Simulation summary

Task: estimate the r²SCAN result for Fe2P2Sr (No. 139).
Answer: ΔH_f -0.79 eV per atom

Task: estimate the r2SCAN with HSE06 band edges result for a Va_N center in Hf2N2S (No. 164) (remark: further charges may be stable).
Answer: ε(3+/2+) − E_v 0.35 eV, E_c − ε(3+/2+) 1.41 eV, ε(2+/+) − E_v 0.56 eV, E_c − ε(2+/+) 1.20 eV, ε(+/0) − E_v 1.75 eV and E_c − ε(+/0) 0.01 eV